niobium monohydride (NbH) in I4/mmm, biaxial ε∥ = +1.5%, (001) plane by DFT (r2SCAN) -> εzz (z normal to the (001) plane) -1.087 %